Within TASK on r2SCAN geometries, ZnTe (F-43m) with Al on 3.12% of the Zn sites (5.6×10²⁰ cm⁻³) (periodic array of neutral dopants, at the undoped r2SCAN+rVV10 lattice, no spin-orbit coupling) (remark: not checked against measurements) is found to have an energy of the L-point electron valley measured from the conduction-band edge, without doping of 0.259 eV and a dopant-induced change in the L-valley offset from the conduction band edge of -0.011 eV.
Within a collision-limit estimate on CCSD(T)//PBE0-D3(BJ) with Lindemann falloff, the gas-phase reaction Ni(Me-amd)2 → Ni(Me-amd) + Me-amd (Me-amd: N,N'-dimethylacetamidinate) (remark: not checked against measurements; the program warned about an electronic state) is found to have a log10 of an upper bound on the rate constant in s⁻¹ at 300 °C, in 100 Pa of N2 of -14.8.
Gold replacing gallium (Au_{Ga}) in gallium nitride (GaN) (charge +1, spin 3/2, about C3v symmetry, nucleus: Au with 4 N at 2.12 Å, part of the defect and with the most spin) was studied in PBEsol on HSE06 geometries (remark: transition-metal guests' couplings missed their lab check; the orbital term is left out, and may be large), where its isotropic HFCC of gold-197 equals -63.3 MHz and its b(¹⁹⁷Au) (A∥ = A_iso + 2b) equals 0.49 MHz.
Within ωB97X-D3(BJ), the transition state of the gas-phase protolysis MoBr4 + CH3CH(CH3)OH → Mo(CH3CH(CH3)O)Br3 + HBr (triplet path) is found to have an imaginary frequency magnitude of 657 1/cm, a Hirshfeld charge of the first reactant fragment of -0.07 e and an integrated spin density on the atoms of reactant 1 of 1.95.
diffusion of the Si vacancy along the coincidence interface of B20 CoSi(001) with bcc Ta(110) (6:15 surface cells in registry, relative rotation 1°, tantalum strained by 2.7% and -3.2%) was studied in RPBE (remark: the same calculation in r2SCAN missed its lab check; an idealized interface; not relaxed in its magnetic state; the interface was relaxed in a higher electronic state), where its defect segregation energy with respect to bulk CoSi (negative = bound) equals -1.23 eV.
Within harmonic transition-state theory on rev-vdW-DF2, the splitting of surface-bound TaBr5 into adsorbed TaBr4 and one bromine adatom on the silicon-terminated (10-12) face of TaSi2 precovered with 13.8 hydrogen atoms per square nanometer (supercell area of 1.53 nm²) (remark: this method missed its lab check on clean surfaces' barriers; any barrier to entering the layer is left out; may be too fast, as any rise to the separated fragments isn't counted) is found to have a decadic logarithm of the reactive sticking coefficient at 300 °C in the absence of blocking by the layer of -1.9.
A random O atom in amorphous phase of InGaZnO4 (3 K/ps quench) (no defects) was studied in r2SCAN with half a core hole (remark: such values missed their lab check; a learned potential made the glass), where its max E_centroid across 64 sites for O K-edge XAS (528–548 eV, 1 eV broadening, calibrated on the measured ZnO peak) equals 539.46 eV, its 1σ width of the distribution of O K-edge spectral centroids over 64 absorbing sites equals 0.33 eV, its O K-edge XAS centroid (528–548 eV, 1 eV broadening, calibrated to the measured ZnO peak), averaged over the 8 sites bonded to 2 Ga and 1 Zn equals 539.22 eV, its O K-edge XAS centroid (528–548 eV, 1 eV broadening, calibrated to the measured ZnO peak), averaged over the 3 sites bonded to 1 Ga and 3 Zn equals 538.80 eV and its O K-edge XAS centroid (528–548 eV, 1 eV broadening, calibrated to the measured ZnO peak), averaged over the 5 sites bonded to 2 In and 1 Ga equals 538.75 eV.
Within transition-state theory with Eckart tunneling on PW6B95-D3(BJ)//ωB97X-D3(BJ), the gas-phase ligand-exchange reaction AlF3 + SiCl(CH3)3 → AlClF2 + SiF(CH3)3 (remark: not checked against measurements; overstated, as the saddle lies below the reactants) is found to have a log10 of the high-pressure-limit rate constant (cm³ molecule⁻¹ s⁻¹) at 100 °C of -11.1, a log10 of the high-pressure-limit rate constant (cm³ molecule⁻¹ s⁻¹) at 200 °C of -11.8, a log10 of the high-pressure-limit rate constant (cm³ molecule⁻¹ s⁻¹) at 300 °C of -12.2 and a log10 of the high-pressure-limit rate constant (cm³ molecule⁻¹ s⁻¹) at 400 °C of -12.5.
gaseous Re(CH3CH(CH3)O)Cl4 was studied in r2SCAN-D4//ωB97X-D3(BJ) (remark: the singlet is spin-contaminated, so the true gap may be twice this; strong spin-orbit coupling is left out), where its E(singlet) − E(triplet) equals 32.7 kJ mol⁻¹.
Within r2SCAN on HSE06 geometries, an oxygen–titanium defect pair (O_{N}–Ti_{Al}) in aluminum nitride (AlN) (charge -1, spin 3/2, about C1 symmetry, nucleus: Al with 4 N at 1.81 to 1.90 Å, 3.2 Å from the atom with the most spin) is found to have a ²⁷Al quadrupolar coupling constant of -4.94 MHz and a ∫(ρ↑ − ρ↓) dV over the atom's Voronoi cell of 0.015 electrons.
Within ωB97X-D3(BJ), gaseous WCl5(NEt2)⁻ (doublet, anion of: pentachloro(diethylamido)tungsten) is found to have a ZPVE of 4.003 eV.
Within r²SCAN, a Ga atom (bonded to 4 O; 3.43 Å from the defect) at an O vacancy (charge 0; the missing O was bonded to 3 Ga; nearest metals Ga at 1.4 Å, Ga at 1.5 Å, Ga at 2.8 Å, Ga at 3.4 Å and Ga at 3.6 Å) in amorphous Ga-Zn oxide (Ga:Zn = 2:1) (remark: not checked against measurements; a learned potential made the glass; includes a lasting rearrangement of the glass; with the core hole its sign may differ) is found to have an initial-state gallium 1s core-electron binding energy minus its mean value in the film without defects of 0.08 eV and a defect-induced initial-state shift in the Ga 1s binding energy of the same atom of -0.29 eV.
the reaction Si2H6* → SiH3SiH2* + H* on Ni-terminated δ-Ni2Si(100) (axes b < a < c) precovered with 5.7 CO per nm² (1.05 nm² cell) was studied in r2SCAN+rVV10//rev-vdW-DF2 (remark: not checked against measurements; an adsorbate has partly split; it may split as it lands; the layer rearranges into a higher form than its reference, and a lower one may exist), where its reaction energy E_rxn, non-interacting separate adsorbates equals -0.30 eV.
Within DD-r2SCAN, Ti on Ga's site in zinc-blende GaSb (F-43m) (in its lowest form at each charge) (remark: not checked against measurements) is found to have a defect relaxation volume for q = 0 of 8.1 Å³, a min. slope of formation energy vs. (001) biaxial tensile strain across orientational variants of the defect, charge 0 of -42 meV/%, a (dE_f/dε_∥)_max over orientations, (001) biaxial strain, tension positive, q = 0 of -13 meV/%, a dE_f/dε for uniaxial stress ∥ [110] (ε > 0 in tension, q = 0, min. over orientations) of -20 meV/% and a strain derivative of the defect formation energy for uniaxial stress along [110] (tensile strain positive), charge state 0, maximum over defect orientations of -6 meV/%.
An In atom (bonded to 6 O; 2.87 Å from the defect) at interstitial H (charge +1; as a hydroxyl; nearest metals Zn at 2.3 Å, In at 2.7 Å, Zn at 2.8 Å, In at 2.9 Å and Zn at 3.0 Å) in amorphous indium zinc oxide with an atomic In:Zn ratio of 1:2 was studied in r²SCAN (remark: not checked against measurements; a learned potential made the glass; includes a lasting rearrangement of the glass; without the cell's charged background, about 0.2 eV higher per unit of positive charge; with the core hole its sign may differ), where its initial-state indium 1s core-electron binding energy minus its mean value in the film without defects equals -0.33 eV and its defect-induced initial-state shift in the In 1s binding energy of the same atom equals -0.23 eV.
Within r²SCAN, an In atom (bonded to 5 O and 1 H; to 5 O without the defect; 2.00 Å from the defect) at an O vacancy holding two H (charge 0; as two H on metals; the missing O was bonded to 3 In; nearest metals In at 2.0 Å, In at 2.3 Å, In at 2.5 Å, Zn at 2.9 Å and In at 3.4 Å) in amorphous indium zinc oxide with an atomic In:Zn ratio of 5:1 (remark: not checked against measurements; a learned potential made the glass; with the core hole its sign may differ) is found to have an initial-state indium 1s core-electron binding energy minus its mean value in the film without defects of 0.10 eV and a defect-induced initial-state shift in the In 1s binding energy of the same atom of -0.27 eV.
The ligand transfer F* + SiCl3(CH3) → Cl* + SiFCl2(CH3), which hands Cl to a top Zr atom (originally bonded to 5 F and 3 O) on fluorinated monoclinic ZrO2(-111), with 18.0 F per nm² (1.33 nm² cell) was studied in transition-state theory on rev-vdW-DF2//r2SCAN+rVV10 (remark: r2SCAN+rVV10 missed its lab check on barriers; a higher saddle may lie on the way; the starting site has a lower form; the surface is metastable, as it has a lower form), where its log10 of the rate of passing over the activation barrier in s⁻¹ per available site, gas reactant at 1 Torr, 150 °C equals -7.0, its log10 of the rate of passing over the activation barrier in s⁻¹ per available site, gas reactant at 1 Torr, 250 °C equals -5.6, its log10 of the rate of passing over the activation barrier in s⁻¹ per available site, gas reactant at 1 Torr, 350 °C equals -4.6, its log10 k (k in s⁻¹) at 150 °C, starting from the adsorbed state equals 0.1, its log10 k (k in s⁻¹) at 250 °C, starting from the adsorbed state equals 2.3 and its log10 k (k in s⁻¹) at 350 °C, starting from the adsorbed state equals 3.7.
An aluminum–tungsten defect pair (Al_{Hf}–W_{Hf}) in ordered Hf0.5Zr0.5O2 (Pc) (polar orthorhombic phase, Hf and Zr in alternate (001) planes, charge 0, spin 1/2, about C1 symmetry, nucleus: Zr with 7 O at 2.01 to 2.35 Å, 3.46 Å from the atom with the most spin) was studied in DD-PBE0 on HSE06 geometries, where its ∫(ρ↑ − ρ↓) dV over the atom's Voronoi cell equals 0.004 electrons.
bulk InP (F-43m) in which Hg substitutes for 6.25% of the In (N_Hg = 1.2×10²¹ cm⁻³) (ordered neutral dopants, undoped-host lattice (r2SCAN+rVV10), site sym. -43m) was studied in r²SCAN (remark: not checked against measurements), where its mean radius R1 of the first coordination shell of Hg equals 2.544 Å, its Hg off-center displacement equals 0.00 Å and its mean NN distance dNN of the replaced atom (undoped host) equals 2.549 Å.
Within r2SCAN on HSE06 geometries, vanadium (V, which isn't a vacancy) on Al's site in alpha-Al2O3 (R-3c) (charge -1, spin 3/2, about C3 symmetry, nucleus: Al with 6 O at 1.84 to 2.01 Å, 2.78 Å from the atom with the most spin, mean of 3 alike) (remark: the isotropic part lacks core polarization) is found to have a ²⁷Al Fermi contact coupling A_iso of 1.24 MHz and a b(²⁷Al) = (A∥ − A_iso)/2 of 0.82 MHz.
the reaction Ir(MeCp)(chd)* → Ir(chd)* + (MeCp)* on Ir(211) precovered with 7.7 NH per nm² (1.82 nm² cell, chd: 1,3-cyclohexadiene) was studied in RPBE//rev-vdW-DF2 (remark: the barrier may be far too high, as the path may not begin at the reactant's lowest pose; it binds differently on the clean surface), where its coverage-induced shift of the transition-state energy from its clean-surface value, both relative to the gas phase equals 3.70 eV.
Within r2SCAN+rVV10, initially bare ZrN(100) after substitution of 4.8 N/nm² by O (0.84 nm² supercell) (remark: from a provisional projection) is found to have an initial-state average ICOHP of the back bonds to N left unbroken, for surface Zr that gains 2 added O neighbours of -3.75 eV and a mean ICOHP of the intact Zr–N back bonds after modification, for surface Zr bonded to 2 added O of -3.99 eV.
Within RPBE, Nb on W's site next to O on Se's site in 2H-WSe2 (P63/mmc) (2H polytype, at the measured lattice, charge -1, Cs symmetry, local vibrational mode: the 3rd highest of 5) is found to have a mode frequency (harmonic) of 459 1/cm.
TS2 for aqueous cleavage of the Si-Si bond of Si(SiH3)(OH)2-SiH3 (silicon cluster model) by HF (4 further explicit waters, etchant at 1 mol/L, associative path; at this point: Si-Si breaks and 2 H transfers) was studied in B3LYP-D4/C-PCM, where its r(Si–Si_leaving) equals 3.320 Å and its imaginary frequency magnitude equals 80 1/cm.